First-principles data

compound  space group  functional  formation energy [eV/atom]
Au1 In5 Rh6  Cmmm  r²SCAN  -0.44
beta-NaFeO2-type magnesium tin nitride  -  r2SCAN+rVV10  -0.56
Hf3 N1 Pd1  Cmcm  r²SCAN  -1.17
S4N2 (tetrasulfur dinitride)  P42nm  r2SCAN+rVV10  0.42
Ni7PtSi8  P-1  r²SCAN  -0.50
Au1 Cu1 Na1  P4/nmm  r2SCAN+rVV10  0.00
La1 O4 Sc2  Cmcm  r²SCAN  -3.59
Ca3 N4 Na1 V1  P-1  r²SCAN  -1.15